Calculated properties

According to r2SCAN+U, tetragonal scheelite bismuth vanadate (I41/a) has a formation enthalpy of -2.04 eV atom⁻¹. At the DD-r2SCANH with spin-orbit coupling level, Ba2B6O11 (Fdd2) shows a calculated energy gap of 9.32 eV. According to r2SCAN meta-GGA, SrAlSbTe4 (Ama2) has a volume of 36.6 Å^3/atom. According to r2SCAN meta-GGA, SrFe2Se4 (I-4) has a formation enthalpy of -0.89 eV atom⁻¹. According to r2SCAN meta-GGA, V3Al (P4/mmm) has a volume of 14.2 Å^3/atom. According to PBE linear response, Fe3Co4As (Im-3m) (transition: Curie) has a linear-response Curie–Weiss temperature Θ_CW of 1378 K, a magnon band width W_mag (linear-response method) of 1050 meV and a spin-wave stiffness D from linear response of 412 meV Å². According to HSE06 hybrid DFT, CaCu2S2 (R3m) has a calculated energy gap of 2.40 eV. According to r2SCAN meta-GGA, KBaW2O6 (P4/mmm) (remark: the magnetic order is undecided) has a net magnetization of 0.00 μ_B/atom. At the r2SCAN+rVV10 level, BaAl2Se4 (P4/nbm) shows a volume of 28.5 Å^3/atom. According to r2SCAN meta-GGA, Rb2Li2SnO4 (P21/c) has a formation enthalpy of -1.81 eV atom⁻¹. According to r2SCAN meta-GGA, Co3Cu (P63/mmc) has a largest local moment of 1.97 μB, a magnetization of 1.50 T, a magnitude of the spin polarisation of the Fermi-level density of states of 63 % and a min(E_non-FM) − E_FM of 120 meV per magnetic atom. According to r2SCAN+rVV10, CrTiBr6 (P-31c) has a net magnetization of 0.00 μ_B/atom.